Computed values

[r²SCAN+rVV10] niobium cluster containing 4 atoms on alpha-cristobalite SiO2(101), single silanol density 4.9 per nm² (remark: a lower structure may have been missed; this method missed its lab check; reactions weren't searched for, so a lower one may exist): energy of the surface-bond-breaking configuration relative to the lowest-energy intact configuration = -2.41 eV